We ran TASK on Sb substituting for S in GaSF [Pnnm] (1 in 8) and found that its net μ_spin per cell is 1 Bohr magnetons and its maximum local spin moment is 0.385 Bohr magnetons.
We ran r2SCAN+rVV10 on Tl substituting for In in Mn2InTaO6 [R3] (1 in 4) and found that its net μ_spin per cell is 0.000 Bohr magnetons and its maximum local spin moment is 4.300 Bohr magnetons.
When a neutral Fe_I center in cubic K2FeO6I [Fm-3m, No. 225] (40-site supercell) is calculated with vdW-DF-cx (remark: not the ground state), the net μ_spin per cell is 25 Bohr magnetons and the maximum local spin moment is 3.841 Bohr magnetons.
When a neutral V_As center (site 5 of 7) in rhombohedral In4Al4PAs7 [R3m, No. 160] (48-site supercell) is calculated with r2SCAN+D3(BJ) (remark: doubtful: the moment doesn't fit the electron count, so bands are partly filled on this k-mesh), the net μ_spin per cell is 0.875 Bohr magnetons and the maximum local spin moment is 0.094 Bohr magnetons.
When a Sb_Si center in rhombohedral Zr2Ge3SiN8 [R3m, No. 160] (1/4 substitution) is calculated with v2-sregTM, the net μ_spin per cell is 0.927 Bohr magnetons and the maximum local spin moment is 0.204 Bohr magnetons.
When H substituting for O in Zn2SiO4 [I-42d] (1 in 16) is calculated with DFT-PBEsol, the net μ_spin per cell is 1 Bohr magnetons and the maximum local spin moment is 0.071 Bohr magnetons.
We ran PBEsol+U on a Cd_Bi center in mullite-type Bi2Fe4O9 (1/4 substitution) (remark: not the ground state) and found that its net μ_spin per cell is 39 Bohr magnetons and its maximum local spin moment is 4.195 Bohr magnetons.
We ran DFT (LDA) on a P_S center (site 3 of 3) in hexagonal Y3MnAlS7 [P63, No. 173] (1/14 substitution) (remark: not the ground state; doubtful: the moment doesn't fit the electron count, so bands are partly filled on this k-mesh) and found that its net μ_spin per cell is 8.5 Bohr magnetons and its maximum local spin moment is 3.834 Bohr magnetons.
We ran B1WC on an In_Zr center in monoclinic Rb2ZrCl4Br2 [C2/m, No. 12] (1/4 substitution) (remark: doubtful) and found that its net μ_spin per cell is 1 Bohr magnetons.
We ran DFT-PBEsol on triclinic Hf2Pt8AlNi5 [P1, No. 1] (two widely spaced dopants) (remark: doubtful) and found that its net μ_spin per cell is 1.381 Bohr magnetons.
When a Fe_Mn center in orthorhombic Cs2LiMnO4 [Cmc21, No. 36] (1/4 substitution) is calculated with r2SCAN+rVV10, the net μ_spin per cell is 9 Bohr magnetons and the maximum local spin moment is 2.161 Bohr magnetons.
When a B_Ge center in orthorhombic Ca2GeO4 [Fddd, No. 70] (1/4 substitution) is calculated with DFT-PBEsol, the net μ_spin per cell is 1 Bohr magnetons and the maximum local spin moment is 0.179 Bohr magnetons.